First-principles data

[transition-state theory on rev-vdW-DF2//r²SCAN+rVV10] amorphous SiO2 with 4.1 OH/nm², reaction O-H* + Ru(PhEt)(Et-chd) → O-Ru(PhEt)(Et-chd·H)* (Ru(PhEt)(Et-chd) = (1-ethyl-1,4-cyclohexadiene)(ethylbenzene)ruthenium) at a full inhibitor layer of bis(dimethylamino)dimethylsilane (bound by SiMe2(NMe2)2 + H* → SiC4H12N* + C2H7N; 2.1 per nm²), less one molecule per cell,, in-plane cell area 1.45 nm², pressure of the gas 10 Pa (remark: not checked against measurements; a spectator ligand has slipped on or left its metal; one patch of a glass that a learned potential made; the reference layer relaxed to a lower form; the slab has a lower form; with estimated vibrations): Arrhenius activation energy referenced to the adsorbed state at 250 °C = 1.95 eV, log10(k/s⁻¹) from the adsorbed state at 250 °C = -5.7, log10 of the reverse rate constant in s⁻¹ at 250 °C = 6.4, base-10 logarithm of the per-site forward rate in s⁻¹ at 250 °C, assuming no reverse reaction = -12.5